Calculated properties

Calculations on the gas-phase dissociative electron attachment e⁻ + Sb(OMe)3 → Sb(OMe)2 + OCH3⁻ with r²SCAN-D4//ωB97X-D3(BJ) (remark: not checked against measurements) yield a thermochemical onset at 0 K of 1.64 eV.

Calculations on the gas-phase dissociative ionization e⁻ + InCl(NMe2)2 → In(NMe2)2 + Cl⁺ + 2 e⁻ with ωB97M-V//ωB97X-D3(BJ) (remark: not checked against measurements) yield a thermochemical onset at 0 K of 17.07 eV.

Calculations on the gas-phase dissociative electron attachment e⁻ + Al(SiMe3)Cl → Al(SiMe3)⁻ + Cl with CCSD(T)//ωB97X-D3(BJ) (remark: not checked against measurements) yield a thermochemical onset at 0 K of 3.32 eV.

Calculations on the gas-phase dissociative electron attachment e⁻ + HfF(NMe2)2 → HfF(NMe2) + NMe2⁻ with r²SCAN-D4//ωB97X-D3(BJ) (remark: not checked against measurements) yield a thermochemical onset at 0 K of 3.69 eV.